Calculated properties

Q: What does r²SCAN+rVV10 give for one CH4 molecule in amorphous TiSi2O6 (at one cell's bottleneck, in a ring of 1 Ti, 5 Si and 6 O atoms, centred 1.81 Å from the nearest atom of the undisturbed glass, closest contact H to O 2.07 Å) (remark: a learned potential made the glass)?
A: The jump distance is 6.3 Å, the maximum host-atom displacement between the endpoints of the migration step is 0.6 Å, the single-hop migration barrier from the shallower site (coarser settings) is 2.15 eV and the barrier height of that single hop above the lower of its two minima, at coarser numerical settings is 2.18 eV.

Q: What does r²SCAN with semicore states give for an O atom (bonded to 1 In and 3 Zn at 1.99 to 2.19 Å) in non-crystalline In-Zn oxide of metal composition In:Zn = 1:5 (melt-quench model no. 3, without defects) (remark: such values missed their lab check; a learned potential made the glass)?
A: The ¹⁷O QCC (C_Q) is -2.89 MHz.

Task: estimate the PBEsol on HSE06 geometries result for the As_{Ga}–Te_{As} pair in zinc-blende GaAs (charge 0, spin 1/2, about C3v symmetry, nucleus: Ga with 4 As at 2.45 to 2.46 Å, 3.18 Å from the atom with the most spin, mean of 3 alike) (remark: rough, as it's sensitive to the k-mesh; the isotropic part lacks core polarization).
Answer: Fermi contact term for ⁶⁹Ga -5.79 MHz and b(⁶⁹Ga) (axial hf term, A∥ = a + 2b) -0.66 MHz

Q: What does ωB97M-V/C-PCM//B3LYP-D4 with no outer waters and a literature proton hydration energy give for the aqueous equilibrium [GeF(H2O)2]⁺ + H2O ⇌ [GeF(OH)(H2O)2] + H⁺ (remark: the same calculation in ωB97M-V/SMD missed its lab check)?
A: The dissociation constant (pKa, 25 °C) is -7.8.

Q: What does ωB97M-V/C-PCM//B3LYP-D4 give for the aqueous cleavage of the B-O bond of B(OH)2-OSi(OH)3 (a cluster model of borosilicate glass) by acid hydrolysis with H3O⁺ (2 further explicit waters, etchant at 1 mol/L, associative path) (remark: this method missed its lab check; the change with temperature is unreliable; probably too high, as the hydronium must stay beside the bond)?
A: The base-10 logarithm of the per-bond Eyring rate in s⁻¹ at 80 °C and an etchant concentration of 1 mol L⁻¹ is 1.7 and the base-10 logarithm of the per-bond Eyring rate in s⁻¹ at 160 °C and an etchant concentration of 1 mol L⁻¹ is 2.1.

Q: What does r²SCAN on r²SCAN+rVV10 geometries give for reacted Si2H6 (split into SiH3 (on Cu and O) and SiH3 (on Cu)) on bare (111) face of Cu2O (0.81 nm⁻² coverage) (remark: another termination may be more stable; the surface is metastable, as it has a lower form; includes a rearrangement of the slab; other products may be lower)?
A: The adsorbate-induced VL shift vs. the surface before adsorption is -0.48 eV.

Task: estimate the HSE06 at r²SCAN's lattice result for the Cu_{Zn}–N_{O} pair in wurtzite ZnO (P6_3mc, No. 186) (charge -1, C3v symmetry, local vibrational mode: the 2nd highest of 2, degenerate) (remark: its lab check passed, but had no case like this; may lie within the host's longitudinal optical band).
Answer: harmonic vibrational frequency 643 cm^-1

Q: What does DD-r²SCAN give for Au on Si's site next to interstitial Na in diamond cubic Si (Fd-3m) (net spin 1 μB at charge +1 and 0 μB at charge 0) (remark: the spin is unsure; such values missed their lab check)?
A: The Franck–Condon energy EFC in final charge state +1, from the ground-state geometry of initial charge state 0 is 0.12 eV, the Huang–Rhys S of the final charge state +1 after a vertical transition at the geometry of charge state 0 is 5.8, the effective harmonic phonon energy of the q = +1 potential energy curve in the +1/0 configuration coordinate diagram is 20 meV, the Franck–Condon energy EFC in final charge state 0, from the ground-state geometry of initial charge state +1 is 0.12 eV, the Huang–Rhys S of the final charge state 0 after a vertical transition at the geometry of charge state +1 is 5.8 and the effective harmonic phonon energy of the q = 0 potential energy curve in the +1/0 configuration coordinate diagram is 20 meV.

Task: estimate the r²SCAN+rVV10 result for the reaction HCl(g) → HCl(surface, split or whole) on initially bare α-MoO3(010), after adsorbing 5.4 HCl per nm² (1.29 nm² cell) (remark: not checked against measurements; a rebuilt layer, which a real surface needn't reach; the slab may be too thin).
Answer: average reaction energy from zero to this coverage -0.34 eV and coverage-averaged reaction energy, 3.1 nm⁻² → this coverage -0.33 eV

Task: estimate the r²SCAN+rVV10 result for wurtzite ZnS with Cd on 8.33% of the cation sites (stress-free, one quasi-random Zn44Cd4S48 cell, single domain) (remark: not checked against measurements).
Answer: elastic stiffness constant C11 124 GPa, elastic stiffness constant C12 61 GPa, elastic stiffness constant C13 48 GPa, elastic stiffness constant C33 148 GPa and elastic stiffness constant C44 27 GPa

Q: What does PW6B95-D3(BJ)//ωB97X-D3(BJ) give for the encounter complex in the gas-phase protolytic reaction of SiF4 with (CH3)3CNH2 yielding SiF3NHC(CH3)3 and HF (multiplicity: singlet) (remark: not checked against measurements)?
A: The ΔH_298 with respect to the isolated reactants is -43.7 kJ/mol.

Q: What does LAK ΔSCF on r²SCAN geometries give for an In atom (with a share of the trapped electrons; neighbours O at 2.16, 2.17 and 2.57 Å; H at 1.74 Å; nearest metal In at 2.76 Å; 1.53 Å from the defect) at an O vacancy with one H 2.4 Å away (charge -1; as H on metal; the missing O was bonded to 2 In, 1 Ga and 1 Zn; the metals nearest to the vacant site are In at 1.5 Å, In at 1.8 Å, Zn at 2.6 Å, Ga at 2.9 Å and Zn at 3.7 Å) in amorphous In-Ga-Zn oxide (In:Ga:Zn = 5:1:3) (remark: not checked against measurements; a learned potential made the glass; it may ionize in a larger cell; metals trap two of the electrons, and in HSE06 such forms are almost never as stable as charge +1; without the cell's charged background, about 0.2 eV higher per unit of positive charge)?
A: The In 3d XPS binding energy shift vs. the mean over In atoms in the defect-free film is -0.65 eV.

Q: What does optB88-vdW//rev-vdW-DF2 give for Al(N(CH3)2)2(acac) adsorbed on Al/Cu-terminated η2-CuAl(001) (axes b < c < a) (acac: acetylacetonate) (remark: the same calculation in rev-vdW-DF2 missed its lab check on binding energies)?
A: The ΔG_ads (harmonic approximation, 200 °C, 10 Pa) is -1.69 eV, the ΔG_ads (harmonic approximation, 300 °C, 10 Pa) is -1.33 eV and the ΔG_ads (harmonic approximation, 400 °C, 10 Pa) is -0.97 eV.

Q: What does RPBE//rev-vdW-DF2 give for dmap adsorbed on Al-terminated NiAl(100) (dmap: 1-dimethylamino-2-propoxide) (remark: the same calculation in rev-vdW-DF2 missed its lab check)?
A: The E_f (vs. CH4(g), H2O(g), NH3(g), H2(g)) is 4.29 eV.

Q: What does DFT-r2SCAN give for an O atom (bonded to 2 In and 2 Zn; 2.70 Å from the defect) at interstitial H (charge -1; as a hydroxyl; nearest metals Zn at 2.4 Å, In at 2.5 Å, Zn at 2.6 Å, In at 2.8 Å and In at 3.1 Å) in amorphous In-Zn oxide (In:Zn = 2:1) (remark: such values missed their lab check; a learned potential made the glass; metals trap two of the electrons, and in HSE06 such forms are almost never as stable as charge +1; includes a lasting rearrangement of the glass)?
A: The ¹⁷O QCC (C_Q) is 1.92 MHz and the quadrupolar asymmetry parameter ηQ is 0.75.

Task: estimate the RPBE//r²SCAN+rVV10 result for the reaction 1/2 O2(g) → O(surface) on Ge(111), with one H on each top Ge atom, after adsorbing 1.6 O per nm² (1.25 nm² cell) (remark: r2SCAN+rVV10 missed its lab check on metals).
Answer: average reaction energy from zero to this coverage -2.29 eV and coverage-averaged reaction energy, 0.8 nm⁻² → this coverage -2.31 eV

Q: What does ωB97M-V/SMD//B3LYP-D4 give for breaking of the Si–O bond in the SiO2 model compound Si(OSiH3)3-OH by the HO2⁻ ion (its O–O bond remaining unbroken) under aqueous conditions (3 additional explicit water molecules, 1 M etchant, associative mechanism) (remark: this method missed its lab check)?
A: The base-10 logarithm of the per-bond Eyring rate in s⁻¹ at 25 °C and an etchant concentration of 1 mol L⁻¹ is 0.7 and the common logarithm of the per-bond second-order rate constant k2 in L mol⁻¹ s⁻¹ (Eyring theory, 25 °C, infinite dilution) is 3.8.

Task: estimate the DFT-r2SCAN result for Mo_{i} in alpha-Al2O3 (R-3c, No. 167) (spin state with total moment 2 μB for defect charge +2 and 1 μB for defect charge +1) (remark: such barriers missed their lab check, and real ones can be far lower).
Answer: non-radiative electron-capture barrier by Marcus theory, starting from charge state +2 0.64 eV and non-radiative hole-capture barrier by Marcus theory, starting from charge state +1 2.46 eV

Task: estimate the TASK result for an O vacancy near the interface of orthorhombic HfO2(100) on amorphous SiO2 (4.5 Å into the orthorhombic HfO2 from interface 2, at a site bonded to 3 Hf) (remark: one site in one model; the same calculation in HSE06 missed its lab check).
Answer: effective correlation energy U for defect charge q = +1 0.60 eV, effective correlation energy U for defect charge q = 0 1.27 eV and effective correlation energy U for defect charge q = -1 -0.04 eV

Task: estimate the r²SCAN+rVV10 result for Ca-Sn co-doped wurtzite GaN with 4.17% Ca and 4.17% Sn on the cation sites (unstressed, disorder represented by a single Ga44Ca2Sn2N48 quasirandom cell).
Answer: volume per cation site 23.33 Å³, axial ratio c/a 1.624 and mean dimensionless internal parameter, u 0.3776

Task: estimate the r²SCAN+rVV10 result for Pb_Ga in free-standing monolayer GaS (remark: a lower bound, as the guest's own compounds aren't counted; not checked against measurements).
Answer: E_form of the neutral defect, Ga-rich, Pb reference: fcc bulk 2.31 eV and E_form of the neutral defect, S-rich, Pb reference: fcc bulk 0.85 eV

Task: estimate the DFT-PBEsol result for the band of the free S-H stretch of hydrogen-bonded SH2 bonded to Zn (one mode per cell) at the reacting site before the step S-H* + HfCl4 → S-HfCl3* + HCl on (110) face of zinc-blende ZnS covered with one H2S per outermost zinc atom, with one in three molecules dissociated into SH and H (A_cell = 1.2 nm²).
Answer: mean bond length ⟨r⟩ of the stretching bonds 1.360 Å

Q: What does r²SCAN+rVV10//rev-vdW-DF2 give for the bond scission of adsorbed CHCHCHCC that gives CHCHCC* and CH* on the Al-terminated (10-11) surface of Ni2Al3 (remark: the same calculation in rev-vdW-DF2 missed its lab check)?
A: The energy barrier for the surface reaction from the adsorbed initial state is 1.55 eV.

Task: estimate the r²SCAN+rVV10 result for one C guest atom on free-standing monolayer 1H-MoS2 with a top-and-bottom pair of V_S (closest possible) (landing-site geometry).
Answer: distance from the centre plane of the sheet 0.66 Å, Bader effective charge of C -1.14 e, magnetic moment in the PAW sphere of C 0.00 μB, minimum C(guest)–Mo(sheet) distance 1.97 Å, largest sheet-atom displacement 0.21 Å and total spin magnetic moment 0.00 μB